AlCu (P4/mmm), neutral Cu vacancy, 32-atom cell
functional: r2SCAN
average outward movement of the atoms coordinating the defect site: -0.028 Å
maximum host-atom displacement Δr_max: 0.146 Å

MnCr2O4 (Fd-3m), neutral Mn vacancy, 28-atom cell
functional: PBE
average outward movement of the atoms coordinating the defect site: 0.124 Å
maximum host-atom displacement Δr_max: 0.125 Å